First-principles data

Calculations on La₃Ir₄Al₇ [C2/m] with r2SCAN yield a La 5d partial density of states at the Fermi level per eV per La atom of 0.60, a La 4f partial density of states at the Fermi level per eV per La atom of 0.072, an Ir 5d partial density of states at the Fermi level per eV per Ir atom of 0.39 and an Al 3p partial density of states at the Fermi level per eV per Al atom of 0.35. With r2SCAN, we obtain for UFe₆Ga₆ [Immm] a magnetic moment on the uranium atom of -2.31 μB. With r2SCAN+rVV10, we obtain for SrCd2Sb2 [P-3m1] a B_0 of 45 GPa. Calculations on Cr2Pd9Pt [P4/mmm] with r2SCAN yield an average Bader volume per Cr atom of 10.6 Å3, an average Bader volume per Pd atom of 15.5 Å3 and an average Bader volume per Pt atom of 17.1 Å3. Calculations on BiAuS₂ [Pm] with r2SCAN+rVV10 yield a hole eff. mass (4° from ab-plane normal) of 0.41 m_0, a hole mass along the b-axis of 3.0 m_0 and a hole eff. mass (4° from a) of 5.4 m_0. Calculations on molybdic anhydride (MoO₃) [P-1] with r2SCAN yield an effective hole mass along a direction 3 degrees from the crystallographic b axis of 1.4 m_0 and a m_h* (3° from a*) of 3.3 m_0. Calculations on CaRh₃Sb₂ [C2/m] with r2SCAN yield a formation enthalpy of -0.7 eV per atom. With r2SCAN, we obtain for the 193Ir Mössbauer parameters of LiCaIrH₆ [F-43m] a δ_IS (Ir, rel. to Ir metal) of 0.58 mm/s and a quadrupolar splitting for Ir of 0.00 mm/s. With r2SCAN, we obtain for YMnNiSi₂ [I-4m2] a mean combined spin moment of each Mn atom and the polarization it induces of 3.91 μB. Calculations on Zn₇Mo₆O₂₄ [P-1] with HSE06 yield a calculated minimum direct band gap of 1.77 eV. With r2SCAN, we obtain for CaAuSi [P-6m2] a L* (CIELAB colour) of 75, a redness (a*) of 2, a yellowness (b*) of -4 and a chroma (C*_ab) of 5. Calculations on HfTiMoAl [F-43m] with r2SCAN yield a mean Bader effective charge Q_B of Hf of 0.98 e, a mean Bader effective charge Q_B of Ti of 1.16 e, a mean Bader effective charge Q_B of Mo of -1.51 e and a mean Bader effective charge Q_B of Al of -0.62 e. With r2SCAN+U, we obtain for Cu₃Co₉O₁₆ [R3m] a calculated energy gap for the semiconducting spin direction of 0.79 eV. Calculations on NaYSi₂O₆ [C2/c] with r2SCAN + SOC yield a valence-band spin splitting of 0.00 meV, a linear spin-splitting coefficient for holes of 0.00 eV Å, a CB spin splitting of 0.00 meV and a spin-splitting coefficient α for conduction electrons of 0.00 eV Å. Calculations on Ti₆In₂S [P-62m] with r2SCAN yield a principal EFG component V_zz at the In site of 18.4 ×10²¹ V/m², a η_Q(In) of 0.00, an In quadrupolar coupling magnitude of 344 MHz, a highest-frequency In NQR line of 57.3 MHz, a principal EFG component V_zz at the S site of -3.53 ×10²¹ V/m² and a η_Q(S) of 0.00. Calculations on YCoAl₂ [Cmcm] with r2SCAN yield a modulus of rigidity of 51.7 GPa, a Young's modulus (Y) of 131 GPa, a Poisson's ratio of 0.27, a density of 4.75 g cm⁻³, an inverse volume compressibility of 92.8 GPa and an A^U of 0.80. With r2SCAN, we obtain for Cu₂Au₃Zn [Cmmm] a Cu 3d partial density of states at the Fermi level per eV per Cu atom of 0.11, an Au 5d partial density of states at the Fermi level per eV per Au atom of 0.077 and a Zn 3d partial density of states at the Fermi level per eV per Zn atom of 0.007. With r2SCAN, we obtain for Y2RhGa2 [C2/m] a 450 nm reflectance of 47 %, a 550 nm reflectance of 50 %, a 633 nm reflectance of 53 % and a 650 nm reflectance of 53 %. With r2SCAN, we obtain for Sc₆NiRu₅ [Immm] (remark: metallic, and in good metals electrons carry most of the heat) a Pugh's ductility index (B/G) of 2.38, a longitudinal speed of sound of 5.64 km s⁻¹, a v_t of 2.93 km s⁻¹, a Debye sound velocity v_D of 3.27 km s⁻¹, a θ_D of 386 K and a minimum lattice thermal conductivity of 1.0 W/(m·K). Calculations on Cs3HgF6 [P21/c] with HSE06 yield a calculated electronic band gap of 1.5 eV. Calculations on AgIn₂SbTe₂ [Cmc2₁] with r2SCAN+rVV10 yield an energy above the ground-state hull of 85 meV/atom, a cohesive energy of 2.92 eV per atom, a density of 5.78 g cm⁻³ and a formation energy with SOC of -0.204 eV per atom. With r2SCAN, we obtain for YNbSi [P4/nmm] an imaginary part of the interband dielectric function at 3 eV of 17 and an imaginary part of the interband dielectric function at 5 eV of 7.6. Calculations on LiGaHfBr₆ [P-31c] with r2SCAN+rVV10 yield a calculated spin-orbit-corrected direct band-gap energy of 2.43 eV. Calculations on KNa₂Ag₃Cl₆ [C2/m] with r2SCAN+rVV10 yield an average Bader volume per K atom of 18.6 Å3, an average Bader volume per Na atom of 9.3 Å3, an average Bader volume per Ag atom of 19.8 Å3 and an average Bader volume per Cl atom of 28.9 Å3.